DFT results

ωB97M-V/SMD//B3LYP-D4 run on third transition state in the aqueous cleavage of the Si-Si bond of SiF3-SiH2CH3 (a cluster model of carbon-doped silicon) by OH⁻, 3 further explicit waters, etchant at 1 mol/L, associative path; at this point: 2 H transfers finished: IAO charge on the central Si atom = 2.07 e, IAO charge q(Si) of the leaving atom = 0.03 e
ωB97M-V/SMD//B3LYP-D4 run on second intermediate in the aqueous cleavage of the Si-Si bond of SiF3-SiH2PH2 (a cluster model of phosphorus-doped silicon) by OH⁻, 3 further explicit waters, etchant at 1 mol/L, associative path; at this point: with the bond broken and a new group on the center finished: IAO charge on the central Si atom = 2.12 e, IAO charge q(Si) of the leaving atom = -0.22 e, Si-O WBO (newly formed bond) = 0.90
ωB97M-V/SMD//B3LYP-D4 run on the intermediate in the aqueous cleavage of the Si-Ge bond of Si(GeH3)3-GeH3 (a cluster model of SiGe) by water (helped by H3PO4), 3 further explicit waters, etchant at 1 mol/L, direct path with no adduct; at this point: with the bond broken and a new group on the center finished: IAO charge on the central Si atom = 0.58 e, IAO charge q(Ge) of the leaving atom = -0.32 e, Si-O WBO (newly formed bond) = 0.69